With evGW0@r2SCAN, we obtain for Pb3Nb2O8 (No. 166) a theoretical Eg of 4.01 eV. In experiments on Pb3Nb2O8 (phase not stated), the band gap is 2.72 eV.